We ran HSE06+D3 on Zr₃S₂Se₄ (R3) (ε_[0001] = -1%, uniaxial) and found that its volume is 25 Å³ per atom.
We ran PBEsol on zinc-blende beryllium selenide (F4̄3m) and found that its volume is 17 Å³ per atom.
We ran PBEsol on RbLiZnO₂ (C2/m) and found that its volume is 13 Å³ per atom.
When V₄SiTe₈ (F4̄3m) is calculated with r2SCAN (remark: doubtful), the volume is 27 Å³ per atom.
We ran r2SCAN+rVV10 on L12 trinickel aluminide (-0.8% biaxial strain parallel to (001)) and found that its volume is 11 Å³ per atom.
When FePt4Ni4 (I4/mmm) is calculated with PBEsol, the volume is 13 Å³ per atom.
We ran BEEF-vdW on SrMgSi₃ (I4̄m2) and found that its volume is 21 Å³ per atom.
We ran PBEsol on TaCoRh (C2/m) (-0.5% biaxial strain parallel to (001)) and found that its volume is 14 Å³ per atom.
We ran GFN1-xTB (tight binding) on AlB₄N₅ (R3m) (at 20 GPa) and found that its volume is 7 Å³ per atom.
We ran PBEsol on Pb₅SnS₅Te (P3m1) and found that its volume is 27 Å³ per atom.
When Mg₄HgO₅ (C2/m) is calculated with PBEsol, the volume is 10 Å³ per atom.
We ran TM on Nb4SnC2P (P-6m2) and found that its volume is 15 Å³ per atom.